The etch step H(g) → H (on the site's neighbour Si), with none of the surface's bonds parted (the first reaction of H• near the Si-Si back bond of (*Si)2SiCl2; once the site has reacted with 1 Cl2) on Si0.5Ge0.5(100)-2×1 with one Cl saturating the dangling bond of each dimer atom (near the site: one Si that starts bonded to Si at 2.33, Si at 2.35, Si at 2.35 and Ge at 2.41 Å, 1.22 nm² cell) was studied in transition-state theory on r2SCAN+rVV10 (remark: this method missed its lab check on barriers; another bond may react more easily; includes the strain of a crowded layer; one random arrangement of the alloy; semilocal DFT tends to lower or remove radicals' barriers; the saddle may be that of another motion), where its log10 of the rate of crossing the barrier in s⁻¹ (from the gas at 1 Torr, per free site, 25 °C) equals 4.5, its log10 of the rate of crossing the barrier in s⁻¹ (from the gas at 1 Torr, per free site, 250 °C) equals 4.8 and its log10 of the rate of crossing the barrier in s⁻¹ (from the gas at 1 Torr, per free site, 600 °C) equals 5.0.
Within transition-state theory on r2SCAN+rVV10, the reaction O-B(OEt)2* + H2O → O-B(OH)(OEt)* + EtOH (co-reactant's ligand exchange; following O-H* + B(OEt)3 → O-B(OEt)2* + EtOH; the grafted B is bonded to one O of the surface) on α-cristobalite SiO2(101) with 4.9 single silanols per nm² (1.63 nm² cell) (remark: this method missed its lab check on barriers; the products lie above the transition state) is found to have a log10 of the rate of crossing the barrier in s⁻¹ (from the gas at 1 Torr, per free site, 100 °C) of 1.7, a log10 of the rate of crossing the barrier in s⁻¹ (from the gas at 1 Torr, per free site, 200 °C) of 1.5, a log10 of the rate of crossing the barrier in s⁻¹ (from the gas at 1 Torr, per free site, 300 °C) of 1.3, a log10 of the rate of crossing the barrier in s⁻¹ (from the gas at 1 Torr, per free site, 400 °C) of 1.2, a log10 of the rate constant of crossing the barrier in s⁻¹ (from the adsorbed state, 100 °C) of 4.1 and a log10 of the rate constant of crossing the barrier in s⁻¹ (from the adsorbed state, 200 °C) of 5.7.
Within transition-state theory on r2SCAN+rVV10, the ligand transfer F* + Zn(C2H5)2 → C2H5* + ZnF(C2H5), which hands C2H5 to a top La atom (originally bonded to 9 F) on (0001) LaF3 surface (surface area of 1.33 nm² per cell) (remark: this method missed its lab check on barriers; a lower path may exist; the barrier may be largely the molecule's release from another site; the products lie above the transition state) is found to have a log10 of the rate of crossing the barrier in s⁻¹ (from the gas at 1 Torr, per free site, 150 °C) of -11.3, a log10 of the rate of crossing the barrier in s⁻¹ (from the gas at 1 Torr, per free site, 250 °C) of -9.0, a log10 of the rate of crossing the barrier in s⁻¹ (from the gas at 1 Torr, per free site, 350 °C) of -7.5, a log10 of the rate constant of crossing the barrier in s⁻¹ (from the adsorbed state, 150 °C) of -7.8, a log10 of the rate constant of crossing the barrier in s⁻¹ (from the adsorbed state, 250 °C) of -3.9 and a log10 of the rate constant of crossing the barrier in s⁻¹ (from the adsorbed state, 350 °C) of -1.3.
The ligand transfer F* + CH3OH → OCH3* + HF, which hands OCH3 to a top Zn atom (originally bonded to 4 F and 1 O) on fluorinated hexagonal wurtzite (P6_3mc) ZnO(10-10) with 11.9 F/nm² (surface area of 1.34 nm² per cell) was studied in transition-state theory on ωB97M-V//r2SCAN+rVV10 (remark: r2SCAN+rVV10 missed its lab check on barriers; a higher saddle may lie on the way; the products lie above the transition state; the surface is metastable, as it has a lower form), where its log10 of the rate of crossing the barrier in s⁻¹ (from the gas at 1 Torr, per free site, 250 °C) equals 4.8, its log10 of the rate of crossing the barrier in s⁻¹ (from the gas at 1 Torr, per free site, 350 °C) equals 4.4, its log10 of the rate constant of crossing the barrier in s⁻¹ (from the adsorbed state, 150 °C) equals 6.8, its log10 of the rate constant of crossing the barrier in s⁻¹ (from the adsorbed state, 250 °C) equals 8.2 and its log10 of the rate constant of crossing the barrier in s⁻¹ (from the adsorbed state, 350 °C) equals 9.1.